DFT results

hybrid DFT (HSE06) run on Mn3Sn [Pm-3n, no. 223], on the lattice of V3Sn finished: net spin moment = 2.86 μB/atom
SCAN run on CoHfNiSi3 [R3m, no. 160], +1.5% biaxial strain in the (0001) plane, other dimensions held finished: electronic density of states near the Fermi level (within about 0.2 eV) = 0.333 states/eV per atom